rev-vdW-DF2 predicts that the saddle-point configuration for an inward N hop at the Cu(100) surface (end states: most stable surface site and most stable subsurface site down to 2.15 Å, moving atom: the most weakly adsorbed of 3 N per cell (5.1 nm⁻²), others remain adsorbed) has a N vibrational frequency (lower of two transverse modes, frozen lattice) of 420 cm^-1 and a ν⊥(N) (higher of two modes perpendicular to the path, fixed host) of 633 cm^-1.

rev-vdW-DF2 gives the nitrogen atom adsorbed on the Al/Ni termination of NiAl(110) (N adlayer at 10.0 at./nm² (7 at./cell), energetically preferred site of the most weakly held atom, rest of the layer still on the surface) (remark: the layer reconstructs the surface, and other reconstructions may be lower; metastable, as a structure with a displaced host atom lies over 1 eV lower) a frozen-host frequency of the lowest-lying of the three vibrational modes of the nitrogen atom of 289 cm^-1, a frequency ν of the second stiffest of the three localized N modes with the host held fixed of 354 cm^-1 and a highest of the three vibrational frequencies of N (host atoms fixed) of 859 cm^-1.

rev-vdW-DF2 gives interstitial N beneath the Si-terminated C49-TiSi₂(021) surface (axes a < c < b, 1.2 N atoms/nm², most stable site 2.37 to 4.73 Å deep) (remark: the real surface would probably be partly covered by its own adatoms) a frozen-host frequency of the lowest-lying of the three vibrational modes of the nitrogen atom of 458 cm^-1, a frequency ν of the second stiffest of the three localized N modes with the host held fixed of 548 cm^-1 and a highest of the three vibrational frequencies of N (host atoms fixed) of 667 cm^-1.

rev-vdW-DF2 predicts that subsurface interstitial N under the Mo/Si-terminated tetragonal MoSi2(110) surface (the most weakly bound atom of an adsorbed layer of 9.3 N atoms/nm² (5 per cell), with the others left on the surface, most stable site up to 2.15 Å deep) (remark: the layer reconstructs the surface, and other reconstructions may be lower; a whole plane shifted sideways, so it may depend on the slab's size) has a frozen-host frequency of the lowest-lying of the three vibrational modes of the nitrogen atom of 446 cm^-1, a frequency ν of the second stiffest of the three localized N modes with the host held fixed of 536 cm^-1 and a highest of the three vibrational frequencies of N (host atoms fixed) of 713 cm^-1.